{"formula": "Sr2Cu4GeSi3", "sg": "No. 115", "xc": "r2SCAN", "C11 [GPa]": 154, "C12 [GPa]": 40.0, "C13 [GPa]": 62.9, "C33 [GPa]": 141, "C44 [GPa]": 56.2, "C66 [GPa]": 42.2}